DFT results

A thin film exposing the (110) face of CrIr4 intermetallic (thickness ≈ 8 Å, indexed as {210} in the underlying cubic cell) was studied in PBEsol+DMFT, where its largest local d moment surviving at long times in the paramagnet equals 1.034 μ_B, its largest instantaneous d-shell magnetic moment equals 2.300 μ_B and its m*/m_band equals 1.361.

Pd on the Ni site (site 1 of 3) in magnesium nickel oxide (Mg3Ni5O8) (#166) (substituted fraction x = 1/10) was studied in PBEsol+DMFT (remark: not the ground state), where its largest local d moment surviving at long times in the paramagnet equals 1.899 μ_B and its largest instantaneous d-shell magnetic moment equals 1.924 μ_B.

Within PBEsol+DMFT, a thin film exposing the (100) face of WRh2Cu intermetallic (~8 Å thick ({110} of the parent tetragonal lattice), outermost Cu replaced by Ag) is found to have a largest local d moment surviving at long times in the paramagnet of 0.073 μ_B, a largest instantaneous d-shell magnetic moment of 1.246 μ_B and a m*/m_band of 1.059.

Within PBEsol+DMFT, the (100) surface of MoAl intermetallic (#129) (thickness t = 4.8 Å) is found to have a largest local d moment surviving at long times in the paramagnet of 0.279 μ_B, a largest instantaneous d-shell magnetic moment of 1.866 μ_B and a m*/m_band of 1.163.

Within PBEsol+DMFT, the (110) surface of ZrMnRh2 intermetallic (#225) (thickness t = 4.4 Å) is found to have a largest local d moment surviving at long times in the paramagnet of 4.005 μ_B and a largest instantaneous d-shell magnetic moment of 4.097 μ_B.

ZrTiZnGa intermetallic (#22) was studied in PBEsol+DMFT, where its largest local d moment surviving at long times in the paramagnet equals 0.308 μ_B, its largest instantaneous d-shell magnetic moment equals 1.680 μ_B and its m*/m_band equals 1.187.

A (0001) film of Fe7Ni2 (about 7 Å thick ({111} on the underlying cubic axes), with Co for the outermost Fe) was studied in PBEsol+DMFT, where its largest local d moment surviving at long times in the paramagnet equals 2.359 μ_B and its largest instantaneous d-shell magnetic moment equals 2.642 μ_B.

Within PBEsol+DMFT, Mo on the Cu site (site 1 of 2) in permingeatite (Cu3SbSe4) (6.67% Mo substitution) is found to have a largest local d moment surviving at long times in the paramagnet of 0.740 μ_B and a largest instantaneous d-shell magnetic moment of 1.874 μ_B.

Within PBEsol+DMFT, Lu substituting for Nb in NbIr (P4/mmm) (25% Lu) is found to have a largest local d moment surviving at long times in the paramagnet of 0.147 μ_B and a largest instantaneous d-shell magnetic moment of 1.734 μ_B.

MnPdNi3 (C2) was studied in PBEsol+DMFT, where its largest local d moment surviving at long times in the paramagnet equals 3.638 μ_B and its largest instantaneous d-shell magnetic moment equals 3.778 μ_B.

Within PBEsol+DMFT, Ru on the Ga site in MnGa4 intermetallic (#166) (substituted fraction x = 1/24) is found to have a largest local d moment surviving at long times in the paramagnet of 0.691 μ_B and a largest instantaneous d-shell magnetic moment of 2.014 μ_B.

Within PBEsol+DMFT, iron germanide (Fe5Ge) (#164) is found to have a largest local d moment surviving at long times in the paramagnet of 2.350 μ_B and a largest instantaneous d-shell magnetic moment of 2.626 μ_B.